Simulation summary

At the r2SCAN level, H_i at the Σ3 (112)[1-10] STGB in CsCl-type RuAl (lowest-energy site, one solute atom per 0.87 nm²) (remark: the host has moments that may be an artifact) shows a distance from the H solute to the nearest Ru atom of 1.80 Å, a distance from the H solute to the nearest Al atom of 2.03 Å, a net Bader charge of the H solute of -0.45 e and a site volume of the H solute from Voronoi tessellation of 7.8 Å^3.